DFT results

- MoBr4 in C2/m, monoclinic: optPBE-vdW magnetic moment per atom 0.19 Bohr magnetons per atom
- ZnIrCl6 in R-3, rhombohedral: BEEF-vdW (remark: doubtful: it includes the strain energy of another functional's geometry) formation energy -0.68 eV/atom